Calculated properties

r²SCAN+rVV10 gives a free-standing (100)-oriented anatase TiO2 film (I41/amd, 8 cation layers thick) (p(2×1), both faces with 2 O replaced by 2 Cl apiece, per 72 Å² cell) (remark: not checked against measurements) a surface energy (mean of both faces, relative to the crystal and free HCl and H2O at 0 K) of 0.39 J m⁻², a substitution energy per O replaced with 2 Cl, relative to the clean slab, with HCl as reactant and H2O as by-product (negative if exothermic) of -1.309 eV, a magnitude of the vacuum-level step across the film of 0.00 eV and an IE shift vs. bare film (from bulk Ev, avg. of both faces) of 1.39 eV.
PBEsol gives the band of the Si-N stretch of NH2 bonded to Hf and Si (one mode per cell) at the reacting site after the step N-H* + Hf(NMe2)4 → N-Hf(NMe2)3* + HNMe2 on (0001) surface of β-Si3N4 bearing 6.0 NH2 and 6.0 NH per square nanometer (1.5 nm² supercell) (remark: not checked against measurements; the product may have lower forms; rough, from few k-points) an IR band intensity per simulation cell (sum over both field directions parallel to the surface) of 17 km/mol.
r²SCAN+rVV10 on rescaled rev-vdW-DF2 geometries predicts that Si/Ti-terminated Ti5Si3(0001) with one outermost Si atom replaced by Ag (structural relaxation displaces silver from the site) (remark: the same calculation in rev-vdW-DF2 missed its lab check on pure metals; the slab may have a lower magnetic state) has a formation energy of substitutional Ag on the Si site (referenced to the elemental solids) of 2.09 eV and a seg. energy (ref. like site at depth 5.1 Å, negative favors this site) of -0.88 eV.
LAK on r²SCAN geometries predicts that an O atom (bonded to 4 Zn; 3.68 Å from the defect) at an O vacancy (charge +2; the missing O was bonded to 1 Ga and 3 Zn; nearest metals Zn at 2.1 Å, Ga at 2.3 Å, Zn at 2.5 Å, Zn at 2.7 Å and Zn at 2.9 Å) in a-GaZnO (Ga:Zn = 1:2) (remark: such values missed their lab check; a learned potential made the glass; includes a lasting rearrangement of the glass) has a ¹⁷O QCC (C_Q) of 2.63 MHz.
r²SCAN+rVV10 predicts that a C atom (in CH3Ga; bonded to 3 H and Ga) of reacted GaMe3 (split into CH3Ga (on Ga and N) and 2 × CH3 (on Ga)) on clean GaN(10-10) (surface coverage 1.01 nm⁻²) (remark: other products may be lower) has a C-H bond distance of 1.09 Å, a C-Ga bond distance of 1.93 Å and a height relative to the topmost heavy atom of the surface before adsorption of 3.2 Å.
r2SCAN gives Mo in place of Si at the WSi2(110) (tetragonal) / TiN(111) (Ti-terminated) coincidence interface (most stable site, solute coverage 1 atom per 0.71 nm², 4:9 coincidence cell, 0.2° rotation, TiN strained 1.2% and 0.4%) (remark: an idealized interface, with no sites tried inside the TiN) a Mo solute Voronoi volume of 14.7 Å³.
PBEsol on HSE06 geometries gives Pt at a substitutional site (PtGe) in germanium (at the measured lattice, charge -1, spin 1/2, about Cs symmetry, nucleus: Pt with 4 Ge at 2.37 to 2.39 Å, part of the defect and with the most spin) (remark: transition-metal guests' couplings missed their lab check; not a gapped ground state in this method; sensitive to the k-mesh; much of the isotropic part may be the PAW potential's error; rough, as it's sensitive to the k-mesh; the orbital term is left out, and may be large) an isotropic ¹⁹⁵Pt hyperfine coupling constant A_iso of 6.07 MHz.
r²SCAN+rVV10 gives a Ti atom (bonded to 4 O) of intact adsorbed Ti(OiPr)4 on clean Cu(111) (surface coverage 0.67 nm⁻²) a smallest bond length d(Ti–O) of 1.77 Å, a longest Ti–O bond length of 1.84 Å and a height relative to the topmost heavy atom of the surface before adsorption of 2.9 Å.
rev-vdW-DF2 on r²SCAN+rVV10 geometries gives the reaction Si-O + CH3OH → Si-OCH3 + H-O of one molecule with one Si-O bond in phosphosilicate glass with one P to eight Si (modelled as Si32P4O74) (at one 1.61 Å bond picked as typical, with the attacked Si bonded to 4 O, and the leaving O to 2 Si at an angle of 162° to the bond) (remark: the same calculation in r2SCAN+rVV10 missed its lab check on reaction energies; the glass is a bond-switching model) a ΔE_rxn (vs. free molecule + empty glass, negative = favourable) of 0.52 eV.
r2SCAN gives an extra Y atom in organosilicate glass (SiCOH) with CH2 as a quarter of its bridges (charge 0, mean over cells' lowest sites) (remark: the glass is a bond-switching model) an Y Bader charge of 1.87 e and a net spin moment of 1 Bohr magnetons.
r2SCAN predicts that an interstitial H atom paired with Nb replacing Hf (H(i)–Nb(Hf)) in baddeleyite-type hafnium oxide (charge 0, atom: Hf with 7 O at 2.03 to 2.26 Å, 3.5 Å from the defect) has a net Bader charge on Hf in the ground state of 2.65 e and a shift in the QTAIM atomic charge of Hf from its value in the defect-free crystal of 0.00 e.
harmonic transition-state theory on rev-vdW-DF2 predicts that the reaction Al(N(CH3)2)(EtCp)* → Al(N(CH3)2)* + (EtCp)* on Al/Ni-terminated NiAl(110) (remark: this method missed its lab check on barriers; no saddle was found on the path) has a base-10 logarithm of the forward reaction rate constant in s⁻¹ at 200 °C of 4.4, a base-10 logarithm of the forward reaction rate constant in s⁻¹ at 300 °C of 6.2, a base-10 logarithm of the forward reaction rate constant in s⁻¹ at 400 °C of 7.5 and a log10 of the reverse rate constant in s⁻¹ at 300 °C, per site at unit coverages of 11.0.
HSE06 on r²SCAN geometries gives an O atom (bonded to 3 In and 1 Zn; 3.02 Å from the defect) at an O vacancy (charge 0; the missing O was bonded to 4 In; nearest metals In at 2.0 Å, In at 2.1 Å, In at 2.2 Å, In at 2.6 Å and Ga at 3.5 Å) in In-Ga-Zn oxide (amorphous, 3:1:2 metal atomic ratio) (remark: such values missed their lab check; a learned potential made the glass; includes a lasting rearrangement of the glass; the sign means little, as η is near 1) a ¹⁷O QCC (C_Q) of 2.70 MHz.
CCSD(T)//ωB97X-D3(BJ) predicts that the gas-phase addition WO2Cl2 + SiH3N(CH3)2 → WO(N(CH3)2)(SiH3O)Cl2 (remark: not checked against measurements) has a ΔH of reaction at 298 K of -110.6 kJ/mol.
rev-vdW-DF2 predicts that CH3O on MeCp-covered Rh(111) (MeCp coverage 1.9 nm⁻²) (1.57 nm² surface supercell) has a d_min(O–Rh), adsorbate O to surface Rh of 2.13 Å, a length of the C–H bond in the adsorbed state of 1.10 Å and a length of the C–O bond in the adsorbed state of 1.42 Å.
LDA predicts that a perovskite SrTiO3/SrZrO3 (110) superlattice (period of 3 + 1 cation layers, stress-free P21 structure, a ≤ b in pseudocubic notation) (remark: the same calculation in PBEsol on the r2SCAN+rVV10 structure missed its lab check) has a high-frequency dielectric constant along a of 5.73, an ε∞ (E ∥ b) of 5.80 and an electronic (ion-clamped) permittivity along c of 5.48.
HISS gives H_i defect in amorphous In-Ga-Zn oxide, cation ratio In:Ga:Zn = 1:3:6 (simulation cell of 154 atoms, sample ID 7) (remark: a learned potential made the glass; the activation energy is too high, to judge by measurements) a long-range diffusion barrier relative to the most stable site, q = +1 of 1.19 eV.
r²SCAN ΔSCF predicts that a Zn atom (with a share of the trapped electrons; neighbours O at 1.89, 2.02 and 2.09 Å; nearest metal In at 2.63 Å; 2.06 Å from the defect) at an O vacancy with one H 2.0 Å away (charge -1; as H on metal; the missing O was bonded to 1 In and 3 Zn; the metals nearest to the vacant site are In at 1.6 Å, Zn at 1.9 Å, Zn at 2.1 Å, Zn at 2.6 Å and Zn at 3.3 Å) in a-InZnO (In:Zn = 1:1) (remark: not checked against measurements; a learned potential made the glass; it may ionize in a larger cell; metals trap two of the electrons, and in HSE06 such forms are almost never as stable as charge +1; without the cell's charged background, about 0.2 eV higher per unit of positive charge) has a XPS chemical shift ΔEb of the Zn 2p level relative to its mean in the defect-free film of -0.30 eV.
ωB97X-D3(BJ) predicts that gaseous TeH(OtBu)⁻ (doublet, anion of: (tert-butoxo)hydridotellurium) has a Hirshfeld charge on Te of -0.34 e, a net Hirshfeld charge on the single-atom hydrogen ligand of the central tellurium of -0.04 e, a q_Hirshfeld(OtBu) of -0.62 e, a Hirshfeld spin population on the Te atom of 0.67, a Hirshfeld spin population ρ_spin of the single-atom H substituent on the central Te of 0.01 and a Hirshfeld spin population of the tert-butoxy group of 0.32.
rev-vdW-DF2 predicts that the band of the O-H stretch of weakly hydrogen-bonded OH bonded to Si (the higher in wavenumber of 2 such; 2 modes per cell) at the reacting site before the step O-H* + InMe3 → O-InMe2* + CH4 on SiO2(101) (α-cristobalite, 4.9 single silanols/nm²) (1.6 nm² supercell) has a ⟨d⟩ of the stretching bonds of 0.976 Å.
r2SCAN gives C replacing N paired with antisite B on the N sublattice (CN–BN) in hexagonal boron nitride (+1 charge state, lattice parameters fixed at experimental values) a Bader charge on a single N atom at 3.7 Å from the defect centre of -2.18 e, a Bader charge on a single B atom at 3.9 Å from the defect centre of 2.22 e and a Bader charge on a single B atom at 4.0 Å from the defect centre of 2.22 e.
rev-vdW-DF2//r²SCAN+rVV10 gives the ligand transfer F* + BBr3 → Br* + BFBr2, which hands Br to the added Al atom (originally bonded to 5 F) on α-AlF3(01-12) with one added AlF3 unit (1.92 nm² cell) (remark: not checked against measurements) an energy of the most stable bound state found, relative to the separated reactants of -1.17 eV and a reaction energy from the most strongly bound state found to the separated products of 0.89 eV.
PBE0-D3(BJ)/SMD//B3LYP-D4 predicts that the scission of the germanium–oxygen bond in Ge(OH)3-OSiH3 (a molecular model for the oxide of SiGe) by H3PO4 in water (microsolvated by 4 extra waters, 1 mol/L etchant, associative route, not the most favorable path found) (remark: this method missed its lab check) has an overall free-energy barrier ΔG‡ (25 °C, largest climb from the reactants or any earlier minimum) of 54.5 kJ/mol.
DD-PBE0 on HSE06 geometries gives O at a substitutional site paired with O at a substitutional site (OC–OC) in carbon (Fd-3m) (charge state -1, total spin 1/2, point group approx. Cs) a total spin population on the C atoms of 0.88 electrons and a total spin population on the O atoms of 0.12 electrons.